Crystal; Space group; System; Functional; Remark; Formation energy [eV/atom]
Mo3Pt; #221; -; DFT-LDA; -; -0.1
Cd3Mg2Se4Te; #8; -; DFT (PBE); -; -0.8
LiBeP; #129; -; DFT-LDA; doubtful: it includes the strain energy of another functional's geometry; -0.6
TaCu5; #182; -; r2SCAN meta-GGA; -; 0.2
InSc4N5; #87; -; DFT-LDA; doubtful: it includes the strain energy of another functional's geometry; -1.8
SnGe; #194; -; PW91; doubtful: it includes the strain energy of another functional's geometry; 0.2
WMoO6; #123; -; SCAN; doubtful: it includes the strain energy of another functional's geometry; -2.1
Mn2PtNi5; #123; -; PET-OMat-S (machine-learned potential); -; -0.2
W2SSe2Te; P3m1; P3m1 order with 17% unlike pairs; rev-vdW-DF2; -; -0.5
Ba2RuNbO6; #123; -; MACE-MPA-0 (machine-learned potential); -; -2.5
CaTaO3; Pm-3m; -; optB88-vdW; -; -3.3
Nb2CN; Fd-3m; -; PET-OMat-S (machine-learned potential); -; -0.8
BiSbTe3; #8; -; PET-OMat-S+D3(BJ) (machine-learned potential); -; -0.2
HfZrTi2S8; #6; -; MACE-MPA-0 (machine-learned potential); -; -1.3
Al8P3As5; Cm; Cm order with 33% unlike pairs; r2SCAN meta-GGA; doubtful: it includes the strain energy of another functional's geometry; -0.7
NaMgAlS3; C2/c; -; DFT (PBEsol); -; -1.1